Calculated properties

Calculations on a (1 1 0) slab of orthorhombic In₂NAs (space group Pmc2₁, orthorhombic) (13.5 Å film) with HSE06 yield a computed lowest direct band-gap energy E_dir of 0.916 eV.
With HSE06, we obtain for Y_Cu× (9-fold site) in orthorhombic ZnCu₂Y (space group Pnma, orthorhombic) (32-atom cell, from the pure elements) (remark: doubtful: it includes the strain energy of another functional's geometry) a formation energy of 2.1 eV.
Calculations on Ir_S in rhombohedral GaS (space group R-3m, rhombohedral) (1 in 14) with r²SCAN+rVV10 yield a lattice parameter a of 3.617 Å, a c-axis length of 21.92 Å, an avg. dopant–NN distance (3 neighbors) of 2.375 Å and a relative change in mean atomic volume of -4.244 %.
With SOGGA, we obtain for the (110) surface of Hf3Zr2C2N3 (space group I4mm) (4.6 Å film) (remark: doubtful: the k-mesh, or the interpolation on it, may be too coarse) a work function of 2.6 eV.
Calculations on Pt7Pd (space group Fm-3m) with LDA yield a density of states within about 0.4 eV of the Fermi energy of 1.564 states/eV per atom.
Calculations on the (100) surface of LaRhGa (space group P4/nmm) (6.4 Å film) with WC yield a density of states within about 0.2 eV of the Fermi energy of 0.716 states/eV per atom.
Calculations on a (0 1 0) slab of orthorhombic Al₅Co₄Ir (space group Cmmm, orthorhombic) (10.1 Å film) with r2SCAN yield a surface formation energy of 2.5 J m⁻².
With r²SCAN+D3(BJ), we obtain for trigonal Mg₄SiGeO₈ (space group P3m1, trigonal) an effective mass of electrons of 0.44 m0.
Calculations on Ni substituting for Cu (next to 6 Co and 6 Cu) in Co2Ag3Cu3 (space group R-3m) (8.33% Ni) with r2SCAN yield a density of states within about 0.4 eV of the Fermi energy of 0.499 states/eV per atom, a spin polarization around the Fermi energy of -46.41 % and a largest on-site spin moment of 2.050 Bohr magnetons.
With HSE06, we obtain for monoclinic SnCd₃At₈ (space group Pm, monoclinic) (remark: doubtful: it includes the strain energy of another functional's geometry) a heat of formation of -0.9 eV/atom.
With HSE06, we obtain for hexagonal Hf₄C₂SbTe (space group P-6m2, hexagonal) a density of states within about 0.4 eV of the Fermi energy of 0.249 states/eV per atom.
Calculations on a (1 1 0) slab of tetragonal ZnZrHfMg (space group P4mm, tetragonal) (8.7 Å film) with PBEsol yield a density of states within about 0.2 eV of the Fermi energy of 0.903 states/eV per atom.
Calculations on MnCrPt6 (space group P4/mmm) with LDA yield a volume per atom of 14 Å^3/atom.
With PET-OMat-S+D3(BJ) (machine-learned potential), we obtain for trigonal ScSiTe₃ (space group P-31m, trigonal) an elastic modulus C44 of 15.77 GPa and a νH of 0.220.
Calculations on triclinic TaHfTiSe₆ (space group P1, triclinic) with rev-vdW-DF2 yield a density of states within about 0.4 eV of the Fermi energy of 0.407 states/eV per atom.
Calculations on a neutral Pt vacancy in MoRhPt (space group I4mm) (27-atom cell) with r²SCAN+SOC yield a density of states within about 0.4 eV of the Fermi energy of 0.784 states/eV per atom.
With PBEsol, we obtain for a neutral Cd vacancy (site 5 of 5) in Mg2Cd5STe6 (space group Cm) (28-atom cell) (remark: doubtful) a total magnetic moment per cell of 0.190 Bohr magnetons and a largest on-site spin moment of 0.042 Bohr magnetons.
Calculations on Cl_O (site 1 of 4) in monazite-type CrLaO₄ (1 in 16) with PBEsol yield a density of states within about 0.4 eV of the Fermi energy of 0.354 states/eV per atom, a spin polarization around the Fermi energy of 96.77 %, a total magnetic moment per cell of 5 Bohr magnetons and a largest on-site spin moment of 1.373 Bohr magnetons.
With MVS, we obtain for a (1 0 0) slab of tetragonal Ga₂MoNb₂ (space group P4/mbm, tetragonal) (10.1 Å film) a work function of 4.3 eV.
Calculations on monoclinic PbSnLa₄O₁₀ (space group P2/m, monoclinic) with PBEsol yield an effective mass of electrons of 0.39 m0.
With r2SCAN, we obtain for a (0 1 0) slab of orthorhombic SnZnKCs (space group Ama2, orthorhombic) (12.3 Å film) a surface formation energy of 0.4 J m⁻².
Calculations on Si_B in cubic CsB₃H₃ (space group Fm-3m, cubic) (1 in 24) with LDA (remark: doubtful) yield a total magnetic moment per cell of 0.500 Bohr magnetons and a largest on-site spin moment of 0.008 Bohr magnetons.
Calculations on Sn substituting for In in Mg2TiRh4In (space group P4/mmm) (1 in 4) with HSE06 yield a substitution energy of -0.5 eV.
Calculations on a (0 0 1) slab of orthorhombic CoGe (space group Pnma, orthorhombic) (12.1 Å film) with LDA yield a density of states within about 0.2 eV of the Fermi energy of 0.780 states/eV per atom.
Calculations on the (100) surface of PdIn (space group C2/m) (12.2 Å film) with HISS yield a computed VBM–CBM gap of 0.0 eV. In experiments on bulk PdIn (B2, Pm-3m), the band gap is 0 eV (a metal, no gap).
With PBEsol, we obtain for AuCoS2 (space group R-3m) a lattice parameter a of 3.318 Å, a c-axis length of 20.65 Å, a calculated density of 8.100 g/cm3, a mean nearest-neighbour distance of 2.244 Å and a shortest interatomic distance d_min of 2.217 Å.
With HSE06, we obtain for a (0 0 1) slab of orthorhombic BiIn₂Te (space group Cmcm, orthorhombic) (9.2 Å film) a density of states within about 0.2 eV of the Fermi energy of 0.233 states/eV per atom.
With r2SCAN, we obtain for monoclinic V₂Ti₂SiC₂ (space group C2/m, monoclinic) an average distance d_avg from C to the 6 nearest atoms of 2.071 Å and an average distance d_avg from Si to the 6 nearest atoms of 2.531 Å.
Calculations on a (1 0 0) slab of triclinic AuSc₃O₆ (space group P-1, triclinic) (12.7 Å film) with N12-SX yield a computed lowest direct band-gap energy E_dir of 3.935 eV.
With r2SCAN, we obtain for La substituting for Sr in SrAu4Sn (space group F-43m) (1 in 4) (remark: doubtful) a substitution energy of -0.6 eV.
With r2SCAN, we obtain for Te substituting for As in MgSiPAs (space group I212121) (1 in 10) a lattice parameter a of 5.773 Å, a unit-cell parameter b of 5.880 Å, a c-axis length of 10.53 Å, an avg. dopant–NN distance (4 neighbors) of 2.722 Å and a relative change in mean atomic volume of 1.230 %.
Calculations on trigonal Ba₂SH₂ (space group P-3m1, trigonal) with TPSS yield an effective mass of electrons of 0.72 m0.